Calculated properties

When a surface Co atom (bonded to 7 Si, and to C of the adsorbate; 0.3 Å below the adsorbate-free surface's top heavy atom) beside intact adsorbed CO on adsorbate-free CoSi2(111) cut to expose an intact Si-Co-Si sandwich layer (surface coverage 0.91 nm⁻²) is calculated with r²SCAN ΔSCF on r²SCAN+rVV10 geometries (remark: its lab check passed, but had no case like this; its calibration, in a metal, may not carry over), the core-level Co 2p3/2 binding energy (from the Fermi level, calibrated to one measured line) is 779.03 eV. We ran RPBE ΔSCF on r²SCAN+rVV10 geometries on a surface Co atom (bonded to 9 Co, and to 2 C of the adsorbate; 0.1 Å above the adsorbate-free surface's top heavy atom; one of 2 alike) beside reacted MgCp2 (split into C5H5Mg (on Co) and C5H5 (on Co)) on bare Co(0001) surface (surface coverage 1.19 nm⁻²) (remark: its lab check passed, but had no case like this; its calibration, in a metal, may not carry over; other products may be lower; about the mean of a spin-split line) and found that its core-level Co 2p3/2 binding energy (from the Fermi level, calibrated to one measured line) is 778.15 eV.